[RPBE ΔSCF on r2SCAN+rVV10 geometries] bare Ru(0001), surface Ru atom (bonded to 9 Ru, and to N of the adsorbate; 0.1 Å above the adsorbate-free surface's top heavy atom) beside intact adsorbed SiMe3(NEt2), coverage 0.99 per nm² (remark: its lab check passed, but had no case like this): Ru 3d5/2 binding energy (referenced to the Fermi level, calibrated to one measured line) = 279.71 eV, Ru 3d5/2 core-level shift with respect to the substrate line = -0.28 eV
[RPBE ΔSCF on r2SCAN+rVV10 geometries] bare RuAl(110), surface Ru atom (bonded to H, 6 Al and 4 Ru; level with the adsorbate-free surface's top heavy atom; one of 2 alike) beside reacted HF (split into F (on Al and Ru) and H (on Ru)), coverage 1.00 per nm² (remark: its lab check passed, but had no case like this; its calibration, in a metal, may not carry over; other products may be lower): Ru 3d5/2 binding energy (referenced to the Fermi level, calibrated to one measured line) = 278.66 eV